First-principles data

According to RPBE, diffusion of Sc along the (10$\bar{1}$1)[1$\bar{2}$10] symmetric tilt GB in hcp Ru (remark: the same calculation in r2SCAN missed its lab check) has an E(substitutional Sc) − E(most stable Sc state there) of 0.00 eV and a relative energy of the substitutional Sc–vacancy pair on Ru sites, referenced to the most stable Sc state there of 1.47 eV.